First-principles data

- Ru3CuAl2 in P3m1: PBEsol K_0 194 GPa
- 3R-MoSe2 in R3m, -2.4% uniaxial strain along [0001]: r2SCAN+D3(BJ) elastic strain energy 2.197 meV/atom, axial stress under uniaxial loading (tensile positive) -1.338 GPa
- Cs4Na2Li2TeSe3 in Fmm2: PBEsol volume per atom 32 Å3/atom
- GePb3C3Sn in Amm2: PET-OMat-S (machine-learned potential) lowest optical phonon frequency at Γ (imaginary shown as negative) 39.97 cm-1
- TaTi3C2Si2 in Pmm2: SevenNet-l3i5 (machine-learned potential) lowest optical phonon frequency at Γ (imaginary shown as negative) 70.31 cm-1
- MgCd5S3Se3 in P3m1: PBEsol (remark: without LO-TO splitting) highest phonon wavenumber at q = 0 (without LO–TO splitting) 314 cm-1
- calcium molybdate (CaMoO4) in Cmcm: r2SCAN formation energy -2.7 eV per atom [experiment: CaMoO4 (I41/a): formation enthalpy -1544.6 kJ/mol (298 K)]
- β-cristobalite silica in I-42d, +4.5% biaxial (110) strain at constant perpendicular cell length: PBEsol elastic strain energy 15.52 meV/atom, average in-plane normal stress (+ tensile, − compressive) 3.476 GPa